B2Li3O6Y (P2_1/c, no. 14); r²SCAN; volume 10.2 Å³ per atom
AsSn3Te2 (I4/mmm, no. 139); r2SCAN+rVV10; unscreened plasma energy of free electrons 4.52 eV; least unscreened plasma energy over polarisations 2.96 eV; lowest plasmon 15.20 eV; plasmonic quality −ε1/ε2 at 633 nm 0.44; sunlight absorbed by an opaque piece 32 %; daylight through a 10 nm film 12 %
GeHgS4Sr (Ama2, no. 40); r2SCAN+rVV10; electrons per atom (filled shells, Hg 5d) 9.9; band centre from the valence band top (filled shells, Hg 5d) -6.24 eV; electrons per atom (filled shells, Ge 4s) 1.2; band centre from the valence band top (filled shells, Ge 4s) -10.16 eV; electrons per atom (filled shells, Ge 4p) 2.2; electrons per atom (filled shells, S 3p) 4.9
Ir4MgYZr2 (R-3m, no. 166); r²SCAN; plasma frequency 4.50 eV; rms Fermi velocity 6.04 ×10⁵ m/s; resistivity times mean free path 15.6 ×10⁻¹⁶ Ω m²; lowest plasma frequency 4.47 eV; highest plasma frequency 4.52 eV; resistivity times mean free path along best axis 15.5 ×10⁻¹⁶ Ω m²